formula  case  functional  remark  result
cleavage of the Ga–O bond by aqueous HF2⁻ in the Ga(OH)2(H2O)-OGa(OH)2(H2O) cluster model of Ga2O3  3 additional explicit water molecules, 1 M etchant, pathway in which the metal first binds the incoming group  ωB97M-V/SMD//B3LYP-D4  this method missed its lab check; the change with temperature is unreliable; the metal has fewer neighbors than in many solids, so may react far more easily than its film; the metal may hold too few waters; ωB97M-V's barriers on metals are below measured ones; forms with a further bridge, which can be much lower, were left out  Gibbs energy barrier at 80 °C (largest rise from the reactants or any minimum reached first) 19.7 kJ/mol; log10 of the Eyring rate per bond in s⁻¹ (80 °C, 1 mol/L of etchant) 10.0
oxidation of the Si–H bond in the silicon cluster model Si(SiH3)3–H by HO2⁻ in aqueous solution  4 extra explicit H2O, [etchant] = 1 M, multistep oxidation pathway  ωB97M-V/SMD//B3LYP-D4  this method missed its lab check; the change with temperature is unreliable; probably too high, as this functional overestimates saddles with a long O-O bond  Gibbs energy barrier at 80 °C (largest rise from the reactants or any minimum reached first) 105.7 kJ/mol; log10 of the Eyring rate per bond in s⁻¹ (80 °C, 1 mol/L of etchant) -2.8
the aqueous cleavage of the Si-N bond of Si(OH)F2-NHSiH3 (a cluster model of silicon nitride) by F⁻ with NH4⁺  3 further explicit waters, etchant at 1 mol/L, its parts already together, associative path  ωB97M-V/SMD//B3LYP-D4  this method missed its lab check; the change with temperature is unreliable; ωB97M-V's Si-N barriers are far below those from measured etch rates  Gibbs energy barrier at 80 °C (largest rise from the reactants or any minimum reached first) 49.6 kJ/mol; log10 of the Eyring rate per bond in s⁻¹ (80 °C, 1 mol/L of preassociated etchant) 5.5
cleavage of the Si–Si bond in the Si cluster model Si(SiH3)F2-SiH3 by aqueous OH⁻  cluster-continuum, 1 added explicit waters, etchant at 1 M, addition–elimination via an adduct  ωB97M-V/SMD//B3LYP-D4  this method missed its lab check; the change with temperature is unreliable; with so few waters the barrier may be far off  Gibbs energy barrier at 80 °C (largest rise from the reactants or any minimum reached first) 38.7 kJ/mol; log10 of the Eyring rate per bond in s⁻¹ (80 °C, 1 mol/L of etchant) 7.1
the aqueous cleavage of the Si-H bond of SiH(SiH3)(OH)-H (a cluster model of silicon) by HF2⁻  3 further explicit waters, etchant at 1 mol/L, associative path  ωB97M-V/SMD//B3LYP-D4  this method missed its lab check; the change with temperature is unreliable  Gibbs energy barrier at 80 °C (largest rise from the reactants or any minimum reached first) 64.5 kJ/mol; log10 of the Eyring rate per bond in s⁻¹ (80 °C, 1 mol/L of etchant) 3.3
aqueous cleavage of the Si-O bond of Si(CH2NH2)(OH)2-OSiH3 (a cluster model of a low-k film or a silane's monolayer) by water  in neat water with 3 additional explicit waters, associative route  ωB97M-V/SMD//B3LYP-D4  this method missed its lab check; the change with temperature is unreliable  Gibbs energy barrier at 80 °C (largest rise from the reactants or any minimum reached first) 60.1 kJ/mol; log10 of the Eyring rate per bond in s⁻¹ (80 °C, in pure water) 4.0; Gibbs energy barrier at 160 °C (largest rise from the reactants or any minimum reached first) 74.7 kJ/mol; log10 of the Eyring rate per bond in s⁻¹ (160 °C, in pure water) 3.9
aqueous HF2⁻ cleavage of the B-N bond of the B(NH2)2-NHB(NH2)2 cluster, a model of boron nitride  with 3 extra explicit water molecules and 1 M etchant, via an associative route  ωB97M-V/SMD//B3LYP-D4  this method missed its lab check; the change with temperature is unreliable  Gibbs energy barrier at 80 °C (largest rise from the reactants or any minimum reached first) 69.6 kJ/mol; log10 of the Eyring rate per bond in s⁻¹ (80 °C, 1 mol/L of etchant) 2.6
the aqueous cleavage of the Si-Si bond of Si(SiH3)(OH)2-SiH3 (a cluster model of silicon) by HF  1 further explicit water, etchant at 1 mol/L, associative path  ωB97M-V/SMD//B3LYP-D4  this method missed its lab check; the change with temperature is unreliable  Gibbs energy barrier at 80 °C (largest rise from the reactants or any minimum reached first) 96.6 kJ/mol; log10 of the Eyring rate per bond in s⁻¹ (80 °C, 1 mol/L of etchant) -1.4
aqueous F⁻/NH4⁺ cleavage of the Ge–Ge bond in Ge(GeH3)3–GeH3, a cluster model for germanium  reactants plus 3 explicit H2O, preformed etchant complex conc. 1 M, direct non-adduct route  ωB97M-V/SMD//B3LYP-D4  this method missed its lab check; the change with temperature is unreliable; ωB97M-V's barriers for Ge and SiGe are far above those from measured etch rates  Gibbs energy barrier at 80 °C (largest rise from the reactants or any minimum reached first) 177.6 kJ/mol; log10 of the Eyring rate per bond in s⁻¹ (80 °C, 1 mol/L of preassociated etchant) -13.4
reaction in water in which H2O2, acting with HF, oxidizes the Ge–Si bond of Ge(SiH3)2(OH)-SiH3 (a molecular model of SiGe)  microsolvated by 3 additional waters, 1 M etchant with its components preassociated, oxidation via a stepwise route  ωB97M-V/SMD//B3LYP-D4  this method missed its lab check; the change with temperature is unreliable; ωB97M-V's barriers for Ge and SiGe are far above those from measured etch rates  Gibbs energy barrier at 80 °C (largest rise from the reactants or any minimum reached first) 80.4 kJ/mol; log10 of the Eyring rate per bond in s⁻¹ (80 °C, 1 mol/L of preassociated etchant) 1.0
oxidation by aqueous H2O2 of the Si–H bond in SiGe modeled as a SiH(GeH3)(OH)–H cluster  3 extra explicit H2O, [etchant] = 1 M, multistep oxidation pathway  ωB97M-V/SMD//B3LYP-D4  this method missed its lab check; the change with temperature is unreliable  Gibbs energy barrier at 80 °C (largest rise from the reactants or any minimum reached first) 139.0 kJ/mol; log10 of the Eyring rate per bond in s⁻¹ (80 °C, 1 mol/L of etchant) -7.7
HF-mediated Si–Ge bond scission in the SiGe model cluster SiH2(GeH3)-GeH3 in water  cluster-continuum, 1 added explicit waters, etchant at 1 M, addition–elimination via an adduct  ωB97M-V/SMD//B3LYP-D4  this method missed its lab check; the change with temperature is unreliable; ωB97M-V's barriers for Ge and SiGe are far above those from measured etch rates  Gibbs energy barrier at 80 °C (largest rise from the reactants or any minimum reached first) 141.1 kJ/mol; log10 of the Eyring rate per bond in s⁻¹ (80 °C, 1 mol/L of etchant) -8.0
cleavage of the In–As bond by aqueous OH⁻ in the In(OH)2(H2O)-AsH2 cluster model of InAs  without additional explicit water molecules, etchant 1 mol L⁻¹, hydrolysis route  ωB97M-V/SMD//B3LYP-D4  this method missed its lab check; the change with temperature is unreliable; the metal has fewer neighbors than in many solids, so may react far more easily than its film; the metal may hold too few waters; with so few waters the barrier may be far off; ωB97M-V's barriers on metals are below measured ones  Gibbs energy barrier at 80 °C (largest rise from the reactants or any minimum reached first) 104.9 kJ/mol; log10 of the Eyring rate per bond in s⁻¹ (80 °C, 1 mol/L of etchant) -2.6
the aqueous cleavage of the Si-F bond of Si(OH)3-F by acid hydrolysis with H3O⁺  1 further explicit water, etchant at 1 mol/L, associative path  ωB97M-V/SMD//B3LYP-D4  this method missed its lab check; the change with temperature is unreliable; with so few waters the barrier may be far off  Gibbs energy barrier at 80 °C (largest rise from the reactants or any minimum reached first) 119.3 kJ/mol; log10 of the Eyring rate per bond in s⁻¹ (80 °C, 1 mol/L of etchant) -4.8; Gibbs energy barrier at 160 °C (largest rise from the reactants or any minimum reached first) 131.5 kJ/mol; log10 of the Eyring rate per bond in s⁻¹ (160 °C, 1 mol/L of etchant) -2.9
cleavage of the Si–H bond in the Si(OSiH3)2(SiH3)–H cluster model of native silicon oxide by NH2O⁻ in aqueous solution  with 3 extra explicit water molecules and 1 M etchant, via an associative route  ωB97M-V/SMD//B3LYP-D4  this method missed its lab check; the change with temperature is unreliable  Gibbs energy barrier at 80 °C (largest rise from the reactants or any minimum reached first) 52.1 kJ/mol; log10 of the Eyring rate per bond in s⁻¹ (80 °C, 1 mol/L of etchant) 5.2
the aqueous cleavage of the Si-O bond of Si(OH)3-OTi(OH)3 (a cluster model of a silicate of Ti) by HF with H3O⁺  3 further explicit waters, etchant at 1 mol/L, its parts already together, associative path  ωB97M-V/SMD//B3LYP-D4  this method missed its lab check; the change with temperature is unreliable; the metal has fewer neighbors than in many solids, so may react far more easily than its film; the metal may hold too few waters; forms with a further bridge, which can be much lower, were left out  Gibbs energy barrier at 80 °C (largest rise from the reactants or any minimum reached first) 30.7 kJ/mol; log10 of the Eyring rate per bond in s⁻¹ (80 °C, 1 mol/L of preassociated etchant) 8.3